DFT results

r²SCAN predicts that Cu3SF2 in Imm2 has a mean Bader basin volume (Cu) of 11.6 Å³, a mean Bader basin volume (S) of 17.4 Å³ and a mean Bader basin volume (F) of 11.6 Å³.

r²SCAN gives Ca2AgAu3Sn4 in P-4m2 a field gradient Vzz (Ca) of 1.02 ×10²¹ V/m², a field gradient's asymmetry (Ca) of 0.09, a quadrupole coupling size (Ca) of 1.01 MHz, a highest NQR line (Ca) of 0.215 MHz, a field gradient Vzz (Ag) of -2.23 ×10²¹ V/m² and a field gradient's asymmetry (Ag) of 0.00.

r2SCAN with spin–orbit coupling gives RbBeI3 in C2/m a valence spin splitting of 0.00 meV, a valence spin splitting coefficient α of 0.00 eV Å, a conduction spin splitting of 0.00 meV and a conduction spin splitting coefficient α of 0.00 eV Å.

r²SCAN gives LiPdF4 in P21/c an energy above hull of 15 meV/atom, a cohesive energy of 3.59 eV/atom and a density of 4.52 g/cm³.

r²SCAN predicts that intermetallic Rh₅Zn₄Al in P4/mmm has an interband ε2 (3 eV) of 12 and an interband ε2 (5 eV) of 4.4.

r²SCAN gives HfZrTiIr in Imm2 an electrons per atom (filled shells, Ir 5d) of 7.9 and a band centre from the Fermi level (filled shells, Ir 5d) of -3.40 eV.

r²SCAN gives intermetallic Ag₅In in C2/m an elastic constant (C44) of 22.3 GPa, an elastic constant (C55) of 21.2 GPa, an elastic constant (C66) of 32.7 GPa, an elastic constant (C15) of 14.1 GPa, an elastic constant (C25) of -14.7 GPa and an elastic constant (C35) of 1.3 GPa.

HSE06 gives CaB₂F₈ in C2/m a calculated least direct gap of 10.97 eV and a calculated band gap with spin-orbit coupling of 10.93 eV.

r2SCAN+U predicts that Ruddlesden-Popper Mn₂K₃F₇ has a hole mass (in the ab plane) of 28 m_e.

r2SCAN+rVV10 predicts that rubidium manganese telluride (Rb₂MnTe₂) in Ibam has an elastic constant (C44) of 3.1 GPa, an elastic constant (C55) of 8.6 GPa and an elastic constant (C66) of 4.7 GPa.

r²SCAN gives francium mercury fluoride (Fr₂HgF₅) in P4/mmm an energy above hull of 0.0 meV/atom, a density of 6.23 g/cm³ and a formation energy with spin-orbit coupling of -2.165 eV/atom.

r2SCAN+rVV10 gives silver hafnium telluride (Ag₂HfTe₃) in C2/m a formation energy of -0.51 eV/atom.

r2SCAN+rVV10 shifted to the HSE06 gap predicts that C₁₇H₁₃FN₂OS in P1̄ has a calculated onset above band gap of 0.11 eV, an onset of direct absorption at 10 per μm of 2.81 eV, a direct absorption at 589 nm of 0.00 per μm and an efficiency of an ideal solar cell 0.5 μm thick by direct absorption of 9.7 %.

r²SCAN gives silver ruthenium oxide (AgRu₃O₁₂) in R3c an energy above hull of 78 meV/atom, a cohesive energy of 4.13 eV/atom and a density of 2.95 g/cm³.

r²SCAN predicts that Pr3AsS5Cl2 in Cc has an electron density of states mass of 1.7 m_e, an effective density of conduction states at 300 K of 5.4e+19 per cm³, a distance to the next conduction band of 0.27 eV, a hole mass of 2.9 m_e, a hole density of states mass of 4.1 m_e and an effective density of valence states at 300 K of 2.1e+20 per cm³.

r2SCAN+rVV10 gives InSbF₄ in P2₁/c a hole density of states mass of 3.6 m_e, an effective density of valence states at 300 K of 1.7e+20 per cm³ and a distance to the next valence band of 0.03 eV.

r2SCAN+rVV10 predicts that CsAmTe4 in P4/nbm has a nearest neighbours (Te–Te) of 2.79 Å, a nearest neighbours (Am–Te) of 3.27 Å and a nearest neighbours (Cs–Te) of 3.91 Å.

r²SCAN gives Ag6GaAl in R-3 a field gradient Vzz (Al) of 2.72 ×10²¹ V/m², a field gradient's asymmetry (Al) of 0.00, a quadrupole coupling size (Al) of 9.62 MHz and a highest NQR line (Al) of 2.89 MHz.

r2SCAN+rVV10 gives MoP₂O₈ in P2₁2₁2 a mean Bader charge (Mo) of 2.80 e, a mean Bader charge (P) of 3.91 e and a mean Bader charge (O) of -1.33 e.

r2SCAN+U predicts that potassium manganese fluoride (K₂MnF₅) in C2/c has an electron density of states mass of 11 m_e, an effective density of conduction states at 300 K of 9.1e+20 per cm³, a distance to the next conduction band of its spin of 1.98 eV, a hole mass of 5.2 m_e, a hole density of states mass of 10 m_e and an effective density of valence states at 300 K of 8e+20 per cm³.

HSE06 gives rubidium lead chloride (Rb₂PbCl₄) in Pbam a calculated least direct gap of 4.68 eV, a calculated band gap with spin-orbit coupling of 3.71 eV and a calculated least direct gap with spin-orbit coupling of 4.10 eV.

r2SCAN+U gives Sr3Cr(BO3)3 in R-3 a bulk over shear modulus of 1.87, a longitudinal sound speed of 6.30 km/s, a transverse sound speed of 3.52 km/s, a mean sound speed of 3.92 km/s, a Debye temperature of 514 K and a minimum lattice thermal conductivity of 1.4 W/(m K).

r²SCAN gives intermetallic MnPt₅ in P6̄2m a plasma frequency of 3.89 eV, a rms Fermi velocity of 2.51 ×10⁵ m/s, a resistivity times mean free path of 10.2 ×10⁻¹⁶ Ω m², a lowest plasma frequency of 3.35 eV, a highest plasma frequency of 4.13 eV and a resistivity times mean free path along best axis of 10.0 ×10⁻¹⁶ Ω m².

r²SCAN gives lanthanum ruthenium arsenide (LaRu₂As₂) in P4/nmm an electrons per atom (filled shells, As 4s) of 1.5, a band centre from the Fermi level (filled shells, As 4s) of -11.81 eV, an electrons per atom (filled shells, As 4p) of 3.4 and a band centre from the Fermi level (filled shells, As 4p) of -4.26 eV.